DFT results

WC run on In3Ag2Au3Pd4 in P-3m1, #164 finished: average DOS within approximately ±0.4 eV of the Fermi level = 0.343 states/eV per atom